Simulation summary

[MACE-MPA-0 (machine-learned potential)] monoclinic Al1 As3 Ga3 In2 P3 (space group Cm): formation enthalpy = -0.35 eV atom⁻¹
[DFT-PBEsol] cubic C3 N1 Zr4 (space group Pm-3m): formation enthalpy = -1.23 eV atom⁻¹
[DFT-PBE] face-centered cubic silver, substitutional Mg impurity (MgAg), 1 in 27 (remark: doubtful): average DOS within approximately ±0.4 eV of the Fermi level = 0.260 states/eV per atom
[DFT-PBEsol] tetragonal ordered Hf0.5Zr0.5N (space group P4/mmm), under -0.8% of biaxial strain in the (001) plane: average DOS within approximately ±0.4 eV of the Fermi level = 0.295 states/eV per atom
[DFT-PBE] rhombohedral YAlO3 (yttrium orthoaluminate) (space group R-3c), substitutional Ba impurity at the Y site (BaY), 12.5% Ba: unit cell dimension a = 5.340 Å, cell length c = 12.87 Å, mean distance between the dopant and its 3 nearest neighbours = 2.502 Å, ΔV_atom/V_atom = 2.242 %
[MACE-MPA-0 (machine-learned potential)] titanium dioxide(B), (100) face, 5.9 Å film: surface energy per unit area = 0.34 J m⁻² [expt.: TiO2 (rutile, P42/mnm): mean surface energy 2.2 J/m² (calorimetry)]
[vdW-DF] MoVS4 (space group P-6m2), P substituting for S (next to 3 Mo), 1 in 16: average DOS within approximately ±0.4 eV of the Fermi level = 0.386 states/eV per atom, spin polarization around the Fermi energy = -24.22 %, total spin magnetic moment of the cell = 3.325 μB, highest spin magnetic moment among all atomic sites = 0.895 μB
[DFT-PBEsol] SrZn2Sb2 (space group P-3m1) (remark: doubtful): average DOS within approximately ±0.2 eV of the Fermi level = 0.043 states/eV per atom